DFT results

We ran DFT (PBEsol) on the Σ21 (4-21)[11-2] symmetric tilt grain boundary in fcc Rh (remark: the same calculation in r2SCAN missed its lab check) and found that its grain boundary energy per unit area is 1.617 J/m².
When a periodic (110) heterostructure of rutile-structured TiO2 and GeO2 (1 and 3 cation planes in turn, stress-free, space group Pmmm, the ideal rutile cell's axes a ≤ b) is calculated with r²SCAN+rVV10 (remark: not checked against measurements), the unit-cell dimension a is 4.458 Å, the b-axis lattice constant is 4.458 Å, the unit-cell edge length c is 2.889 Å and the V/f.u. is 28.70 Å³.
We ran transition-state theory on optB88-vdW//r²SCAN+rVV10 on the reaction [C5H7O2]* + Mo(NMe2)4 → NMe2* + [C5H7O2]Mo(NMe2)3 (Mo(NMe2)4 = tetrakis(dimethylamido)molybdenum) at a full inhibitor layer of acetylacetone (enol) (bound by Hacac + NH2* → C5H7O2* + NH3; 3.4 per nm²) on a-Si3N4 with 4.3 NH2/nm² and 4.3 NH/nm² (1.16 nm² supercell, gas pressure 10 Pa) (remark: not checked against measurements; from a constrained structure, not a true saddle; its edge-sharing tetrahedra may be unusually reactive; one patch of a glass that a learned potential made; the final products' energy is unknown; the slab has a lower form; with estimated vibrations) and found that its log10(r_net / s⁻¹) per site at 150 °C, competing reactions neglected is -55.0, its log10(r_net / s⁻¹) per site at 250 °C, competing reactions neglected is -45.1 and its log10(r_net / s⁻¹) per site at 350 °C, competing reactions neglected is -38.3.
We ran ωB97M(2)//PBE0-D3(BJ) on gaseous RuCl3 and found that its energy of the sextet relative to the quartet is 42.1 kJ/mol and its energy of the doublet relative to the quartet is 35.3 kJ/mol.
When gaseous YCl2(SH) (name: dichloro(sulfanyl)yttrium) is calculated with PBE0-D3(BJ)//ωB97X-D3(BJ) (remark: not checked against measurements), the VIE is 9.97 eV, the adiabatic ionisation potential (AIP) is 9.23 eV, the vertical electron affinity is 1.33 eV, the EA (adiabatic) is 1.44 eV and the anion VDE is 1.59 eV.
When the aqueous equilibrium [CeF5(H2O)]²⁻ ⇌ [CeF5(OH)]³⁻ + H⁺ is calculated with PBE0-D3(BJ)/SMD//B3LYP-D4 with 12 explicit outer waters (remark: the same calculation in ωB97M-V/SMD missed its lab check; the method's mean absolute error on like measurements is 2.2 log units), the −log₁₀ Ka (T = 25 °C) is 9.8.
When vapor-phase RuCl(CO) splitting into neutral RuCl and CO fragments is calculated with PBE0-D3(BJ)//ωB97X-D3(BJ) (remark: not checked against measurements; a ground state's spin is unsure), the bond dissociation energy (BDE) at 0 K is 2.02 eV.
When the aqueous equilibrium [Sn(H2O)5]²⁺ + C6H4O2²⁻ ⇌ [Sn(C6H4O2)(H2O)2] + 3 H2O (ligand, in any protonation state: catecholate) is calculated with LC-ωPBE-D3(BJ)/SMD//B3LYP-D4 with no outer waters (remark: the same calculation in ωB97M-V/SMD missed its lab check; the method's mean absolute error on like measurements is 8.8 log units), the log₁₀ K_bind (25 °C) is 41.9.
We ran DFT (r2SCAN) on an O atom (bonded to 2 In and 1 Zn; 3.75 Å from the defect) at an O vacancy (charge +2; the missing O was bonded to 2 In and 1 Ga; nearest metals In at 2.2 Å, Ga at 2.3 Å, Zn at 2.8 Å and In at 3.3 Å) in low-density a-InGaZnO4 (ρ = 4.75 g/cm³) (remark: such values missed their lab check; a learned potential made the glass; includes a lasting rearrangement of the glass) and found that its ¹⁷O NMR quadrupolar coupling parameter C_Q is 3.84 MHz and its asymmetry ηQ of the quadrupole coupling tensor is 0.70.
We ran DFT (r2SCAN) on Na3Pt4Ge4 in I-43m, No. 217 (r2SCAN lattice parameters and atomic positions) and found that its specific Sharvin conductance, (001) plane is 0.299 ×10¹⁵ S/m², its specific Sharvin conductance, (110) plane is 0.301 ×10¹⁵ S/m² and its specific Sharvin conductance, (111) plane is 0.313 ×10¹⁵ S/m².
When CH3N adsorbed on Ni-terminated δ-Ni2Si(100) (axes b < a < c) is calculated with r²SCAN+rVV10//rev-vdW-DF2 (remark: the same calculation in rev-vdW-DF2 missed its lab check), the ΔE_form with CH4, NH3 and H2 gases as the energy reference is 0.92 eV.
When gaseous TiEt⁺ (triplet, rearranged, cation of: ethyltitanium) is calculated with ωB97X-D3(BJ), the shortest d(Ti–C) is 2.034 Å.